DFT results

r2SCAN+rVV10 run on Mg5Sn3Si2P10 (space group I-4) finished: net magnetic moment μ = 0.00 μB/atom